First-principles data

We ran r²SCAN ΔSCF on r²SCAN+rVV10 geometries on an F atom (in F5Mo; bonded to Mo, and to In of the surface; F-Mo 1.93 Å, F-surface In 2.30 Å; one of 2 alike) of reacted MoF6 (split into F5MoO (with O from the slab, on In) and F (on In)) on clean bixbyite In2O3(111) surface (adsorbate coverage of 0.56 per nm²) (remark: not checked against measurements; other products may be lower) and found that its F 1s binding-energy shift excluding final-state relaxation, relative to F bound to Mo in gaseous MoF6 is -0.91 eV.